CuIr (P-6m2)
functional: GGA-PBEsol
heat of formation: 0.14 eV per atom

alpha-AlF3
functional: GGA-PBEsol
lattice parameter along the a axis: 4.946 Å
c-axis length: 12.51 Å
ρ_calc: 3.157 g/cm³
average distance from each atom to its closest neighbor: 1.808 Å
d_min(Al–first shell): 1.808 Å
longest Al–neighbour distance in the first coordination sphere: 1.808 Å
observed: a = 4.92 Å (hexagonal), density 3.1 g/cm³ (trigonal)

indium gallium aluminum antimonide In2GaAlSb4 (#111)
functional: GGA-PBEsol
B0: 46 GPa

ScAlN2 (P3m1)
functional: GGA-PBEsol
remark: without LO-TO splitting
maximum zone-center phonon frequency (no LO-TO splitting): 745 1/cm